Within harmonic transition-state theory on rev-vdW-DF2, the reaction Ru(cymene)(tmm)* → Ru(cyclo[C(CH(CH3)2)CHCHC(CH2)CHCH])(tmm)* + H* on Ru(0001) (cymene: p-cymene, tmm: trimethylenemethane) (remark: this method missed its lab check on barriers; an adsorbate's ring lies on the surface, and has nearly left its metal) is found to have a base-10 logarithm of the per-site reverse rate constant in s⁻¹ at 300 °C and unit coverages of -18.9.